{"formula": "an O vacancy near the interface of amorphous Al2O3 on bixbyite In2O3(001)", "case": "0.1 Å into the bixbyite In2O3 from interface 2, at a site bonded to 1 Al + 2 In", "xc": "HSE", "remark": "one site in one model; this method missed its lab check", "isotropic In-115 hyperfine coupling of the atom with the most spin (charge state +1) [MHz]": 2061.8}